Formula	Space group	System	Method	Remark	Result
YFeGe$_{2}$	Pnma	-	r2SCAN+SOC	-	orbital magnetic moment of yttrium with spins along the b axis -0.004 Bohr magnetons; orbital magnetic moment of yttrium with spins along c -0.007 Bohr magnetons
CdIn$_{4}$As$_{4}$S	R3m	-	r2SCAN+rVV10	-	rms displacement of Cd along c at 298 K 0.123 Å; root mean square atomic displacement (Cd, ⊥ c, 298 K) 0.138 Å; rms displacement of In along c at 298 K 0.120 Å; root mean square atomic displacement (In, ⊥ c, 298 K) 0.118 Å; rms displacement of As along c at 298 K 0.112 Å; root mean square atomic displacement (As, ⊥ c, 298 K) 0.112 Å
TiV$_{5}$Mn$_{6}$	Cmmm	-	r2SCAN+SOC	-	magnetocrystalline anisotropy energy per unit volume 0.038 MJ/m³; MCA energy 0.0034 meV per magnetic atom
V$_{2}$CoRh	P4/mmm	-	r2SCAN+SOC	-	magnetocrystalline anisotropy energy per unit volume 0.10 MJ/m³; MCA energy 0.032 meV per magnetic atom
IrCu$_{2}$Zn	P4/mmm	-	r2SCAN	-	main component V$_{zz}$ of the EFG tensor at Ir -6.44 ×10²¹ V/m²; η$_{Q}$(Ir) 0.00; size of the Ir NMR quadrupolar coupling C$_{Q}$ 127 MHz; highest nuclear quadrupole resonance frequency of iridium 63.6 MHz
Sc$_{6}$IrTe$_{2}$	P-62m	-	r2SCAN	-	main component V$_{zz}$ of the EFG tensor at Ir 29.6 ×10²¹ V/m²; η$_{Q}$(Ir) 0.00; size of the Ir NMR quadrupolar coupling C$_{Q}$ 583 MHz; highest nuclear quadrupole resonance frequency of iridium 292 MHz
NiPS	Pmn2$_{1}$	-	r2SCAN+SOC	-	magnetocrystalline anisotropy energy per unit volume 0.0006 MJ/m³; MCA energy 0.0002 meV per magnetic atom; spin magnetisation 0.19 T
Bi4Ti3O12	Pc	Sn on Bi's site, site 2a at 0.45 0.25 0.74, in the growth that favours it most	r2SCAN with HSE06 band edges	-	formation energy E$_{f}$ of the defect with charge +1 for a Fermi level at the top of the valence band -1.25 eV
La3RuIn	P-1	-	r2SCAN	-	main component V$_{zz}$ of the EFG tensor at Ru -18.4 ×10²¹ V/m²; η$_{Q}$(Ru) 0.75; size of the Ru NMR quadrupolar coupling C$_{Q}$ 205 MHz; highest nuclear quadrupole resonance frequency of ruthenium 56.5 MHz; main component V$_{zz}$ of the EFG tensor at In 5.56 ×10²¹ V/m²; η$_{Q}$(In) 0.59
Sr3Al2Si2	Immm	-	HSE06+SOC	-	S$_{undoped}$(900 K) with DOS scattering 0 μV/K
ordered GeTe$_{0.8}$Se$_{0.2}$	C2/m	electrons in the conduction band	HSE06+SOC	-	(PF/τ)_max (900 K) 330 ×10¹⁰ W/(m K² s)
I4/m Nb21S8(110) on Fm-3m LiI(100)	-	-	r2SCAN+rVV10	-	interfacial dipole shift 0.68 eV
Ti$_{2}$MnIr$_{2}$CuGa$_{2}$	P-4m2	-	r2SCAN+SOC	-	magnetocrystalline anisotropy energy per unit volume -0.26 MJ/m³; MCA energy -0.19 meV per magnetic atom
SrMg$_{3}$Au$_{2}$	P6/mmm	-	r2SCAN	-	main component V$_{zz}$ of the EFG tensor at Au 12.6 ×10²¹ V/m²; η$_{Q}$(Au) 0.04; size of the Au NMR quadrupolar coupling C$_{Q}$ 166 MHz; highest nuclear quadrupole resonance frequency of gold 83.2 MHz
RhPt3	Pmmm	-	r2SCAN+SOC	-	magnetocrystalline anisotropy energy per unit volume 1.02 MJ/m³; MCA energy 0.38 meV per magnetic atom; anisotropy field 6.2 T
Nb$_{5}$W$_{2}$	I4/mmm	-	r2SCAN	-	energy of the lowest plasmon mode 11.55 eV
LaCoP	P63/mmc	-	r2SCAN+SOC	-	orbital magnetic moment of lanthanum with spins along c -0.002 Bohr magnetons; m$_{orb}$(La) for M ∥ a -0.013 Bohr magnetons
LiHgPS$_{4}$	I-4	-	r2SCAN	-	rms displacement of S along c at 298 K 0.158 Å; root mean square atomic displacement (S, ⊥ c, 298 K) 0.136 Å
Ga$_{2}$AsSb (110)–Hf$_{5}$Sn$_{3}$ interface	-	-	r2SCAN with HSE06 band edges	this method failed its lab check	electron Schottky barrier 0.40 eV; hole Schottky barrier 0.01 eV
szmikite (MnSO$_{4}$·H$_{2}$O)	-	-	r2SCAN+U	-	one-dimensional r.m.s. amplitude of vibration of manganese atoms at 0 K 0.048 Å; one-dimensional r.m.s. amplitude of vibration of hydrogen atoms at 0 K 0.138 Å; one-dimensional r.m.s. amplitude of vibration of sulfur atoms at 0 K 0.044 Å; one-dimensional r.m.s. amplitude of vibration of oxygen atoms at 0 K 0.067 Å
tetragonal Cu$_{2}$HgSiTe$_{4}$ (001)/cubic PbSe (100)	-	-	r2SCAN+rVV10 with HSE06 band edges	this method missed its lab check	valence band step from PbSe to Cu$_{2}$HgSiTe$_{4}$ 0.22 eV; conduction band step from PbSe to Cu$_{2}$HgSiTe$_{4}$ 0.69 eV
Zr$_{5}$Ni	P4/mmm	-	r2SCAN	-	interstitial electron count per f.u. 0.18
CuGaSe2	P3m1	-	r2SCAN	-	one-dimensional r.m.s. amplitude of vibration of copper atoms at 298 K 0.136 Å; one-dimensional r.m.s. amplitude of vibration of gallium atoms at 298 K 0.105 Å; one-dimensional r.m.s. amplitude of vibration of selenium atoms at 298 K 0.104 Å
CrMnB	Fddd	-	r2SCAN+SOC	-	orbital magnetic moment of manganese with spins along c 0.011 Bohr magnetons; orbital magnetic moment of manganese with spins along the b axis 0.011 Bohr magnetons